DFT results

We ran r²SCAN on monoclinic Cu2SiS3 and found that its specific heat at 300 K is 0.527 J/(g K).